Simulation summary

Ge7Si (space group P3m1), P substituting for Si, 1 in 4 by PBEsol → lattice constant a 4.005 Å, lattice constant c 13.01 Å, mean distance from the doped site to its 4 nearest neighbours 2.442 Å, change in volume per atom 0.279 %
ordered MoS0.25Se1.75 (space group P3m1) by r2SCAN+D3(BJ) → lattice constant a 3.285 Å, lattice constant c 25.84 Å